Computed values

r2SCAN+rVV10 run on SnBi2Se (R-3m) finished: formation energy per atom = -0.06 eV per atom
DFT (r2SCAN) run on Ti4NbIn3 (P4/mmm) finished: formation energy per atom = -0.25 eV per atom